Al2ZnHf (No. 131) was studied in r2SCAN, where its net spin moment equals 0.00 μB/atom.
SrLiH2Br (No. 99) was studied in r2SCAN, where its volumetric mass density equals 3.01 g/cm³, its formation energy with respect to competing phases equals 77 meV/atom and its cohesive energy of the solid equals 2.95 eV atom⁻¹.